First-principles data

Within DFT (r2SCAN), the (111) surface plane of Cs₂WBr₆ (cesium hexabromotungstate(IV)) (space group Fm3̄m) (18.3 Å slab) is found to have an E$_{vac}$ − E$_F$ of 4.1 eV.
Within HISS, a Fe-on-vanadium substitution (Fe$_{\mathrm{V}}$) in a sheet of VPdTe$_4$ (1 in 6) (remark: doubtful: this k-mesh is coarse for a metal) is found to have an E$_{vac}$ − E$_F$ of 4.9 eV.
a (10-10)-oriented hexagonal SnAs surface (space group P6$_3$/mmc) (6.9 Å film) was studied in PBEsol+D3(BJ), where its E$_{vac}$ − E$_F$ equals 4.7 eV.
Within DFT (r2SCAN), a (311)-oriented cubic Cr surface (space group Im-3m) (4.7 Å film) (remark: doubtful) is found to have an E$_{vac}$ − E$_F$ of 3.8 eV. Measurements on Cr (Im-3m) find a work function of 4.51 eV.